DFT results

reaction IrSi(s) + SiHCl3(g) → 1/4 Ir4Si5(s) + 3/4 SiCl4(g) + 1/2 H2(g) by rev-vdW-DF2 (remark: not checked against measurements) => ZPE-uncorrected reaction energy (electronic energies only) -0.13 eV, ΔrG at 200 °C, pi = 1 bar for every gas -0.17 eV, ΔrG at 300 °C, pi = 1 bar for every gas -0.18 eV, ΔrG at 400 °C, pi = 1 bar for every gas -0.18 eV
the reaction Ti(C6H6)2(g) + 6 AlH(CH3)2(g) → TiAl(s) + 5 Al(CH3)3(g) + 3/2 C6H6(g) by r2SCAN+rVV10//rev-vdW-DF2 (remark: this method missed its lab check, putting depositions too far uphill) => ZPE-uncorrected reaction energy (electronic energies only) -5.17 eV, ΔrG at 200 °C, pi = 1 bar for every gas -4.22 eV, ΔrG at 300 °C, pi = 1 bar for every gas -4.14 eV, ΔrG at 400 °C, pi = 1 bar for every gas -4.06 eV
reaction Nb(N(CH3)2)5(g) + 19/2 SiH2Cl2(g) → NbSi2(s) + 4 SiHCl3(g) + 7/2 SiCl2(g) + 5 HCN(g) + 10 H2(g) + 5 CH4(g) by RPBE//rev-vdW-DF2 (remark: this method missed its lab check, putting depositions too far uphill) => ZPE-uncorrected reaction energy (electronic energies only) 7.22 eV, ΔrG at 200 °C, pi = 1 bar for every gas -5.48 eV, ΔrG at 300 °C, pi = 1 bar for every gas -7.77 eV, ΔrG at 400 °C, pi = 1 bar for every gas -10.06 eV
the reaction Ir(acac)(CO)2(g) → Ir(s) + CH3C(O)CHCCH2(g) + 1/2 CO2(g) + 3/2 CO(g) + 1/2 H2O(g), acac: acetylacetonate by rev-vdW-DF2 (remark: this method missed its lab check, putting depositions too far uphill) => ZPE-uncorrected reaction energy (electronic energies only) 2.66 eV, ΔrG at 200 °C, pi = 1 bar for every gas 0.55 eV, ΔrG at 300 °C, pi = 1 bar for every gas 0.15 eV, ΔrG at 400 °C, pi = 1 bar for every gas -0.24 eV